First-principles data

- Al$_2$Rb$_2$SSe$_3$ (P1): HSE06 hybrid DFT formation energy -1.3 eV per atom